Calculated properties

GGA-PBE predicts that Nb6AlIn in Pm-3 (remark: doubtful: the cell and its end members may not have kept one structure) has a mixing energy relative to Nb3Al and Nb3In in the Pm-3n structure of 2.256 meV atom⁻¹.